DFT results

zincite (zinc oxide), Zn-site Al next to Zn-site Cu, charge +1, spin 1/2, about Cs symmetry, nucleus: Zn with 4 O at 1.96 to 1.97 Å, 3.28 Å from the atom with the most spin, mean of 2 alike by DD-PBE0 on HSE06 geometries → zinc-67 nuclear quadrupole coupling constant (NQCC) 2.51 MHz, integrated spin magnetization in the atom's Voronoi volume -0.001 electrons